DFT results

Within PET-OMat-S (machine-learned potential), ordered CeMnSi0.75Ge0.25 (I4mm) is found to have a V/N of 18.8 Å3/atom.